Crystal & Symmetry & Case & measured & Theory & Remark & Theoretical bandgap [eV] \\
\hline
LaZr2Ir2 & I4/mmm & on the lattice of LaTa2Ir2 & - & HSE06 & - & 0.0 \\
BaBiIO₂ & I4mm, no. 107 & - & - & TASK & - & 3.0 \\
AuIn₂Rh & P4/mmm, no. 123 & constrained to the IrRhIn₂ lattice & - & vdW-DF3-opt1 & - & 0.0 \\
AgAu₆CuSc₄ & I4mm, no. 107 & - & - & SCAN & - & 0.0 \\
Ag₂CaCl₆Pb & R3, no. 146 & - & - & PBEsol & - & 2.7 \\
Cu8SnSi & P4/m & - & - & HSE06 & - & 0.0 \\
AsCl₅Fr₂ & I4mm, no. 107 & (001) in-plane biaxial strain of -0.75% & - & HSE06 & - & 4.1 \\
AuBa₂IrN & P4/mmm, no. 123 & - & - & HSE06 & - & 0.0 \\
AgLaY & Cmcm & on the lattice of MgLaY & - & r²SCAN & - & 0.0 \\
MgCd2Se3 & P3m1 & - & - & HSE06 & - & 1.9 \\
BaNi₃ & R-3m, no. 166 & +1% [0001] uniaxial strain & - & LDA & - & 0.0 \\
CsNO₂ & Cm, no. 8 & - & - & PBEsol & - & 2.5 \\
TiCo2Ge & Fm-3m & +2% biaxial strain in the (110) plane, other dimensions held & - & mTASK & doubtful & 0.0 \\
SiTe2 & Fd-3m & - & - & HSE06 & - & 0.0 \\
ordered LaAl₀.₅Ga₀.₅ & Amm2, no. 38 & constrained to the La₂AlSi lattice & - & HSE06 & - & 0.0 \\
RbO3Cl & R3m & - & - & HSE06 & doubtful: it relaxed to a cell whose proportions differ from the given one's by over 8% & 7.3 \\
Cd₂MgS₃ & I-4m2, no. 119 & +0.5% [001] uniaxial strain & - & DD-r²SCANH & - & 3.3 \\
AuLuO & P4/nmm, no. 129 & - & - & mBJ & - & 0.0 \\
PtSrZn & P4/nmm, no. 129 & - & - & HSE06 & - & 0.0 \\
As₂BGa & P-4m2, no. 115 & - & - & TASK & - & 1.2 \\
Al₉MoNb₂ & Fmmm, no. 69 & - & - & r²SCAN+SOC & - & 0.0 \\
2H-Te₂W & P6₃/mmc, no. 194 & - & Te2W (1T', 6-layer polytype): band gap 0.06 eV (quantum spin Hall monolayer on bilayer graphene/6H-SiC, ARPES) & rev-vdW-DF2 & - & 0.7 \\
N₄Nb₂TiW & Pmm2, no. 25 & - & - & mBEEF & - & 0.0 \\
SSb₂Y₃ & P-3m1, no. 164 & - & - & PBEsol & - & 0.0 \\